DFT results

Formula	Symmetry	Case	Theory	Remark	γ_surf [J/m²]
cubic Ba2As	Fm-3m	(110) facet, 10.9 Å thick layer	HSE06	doubtful: it includes the strain energy of another functional's geometry	0.44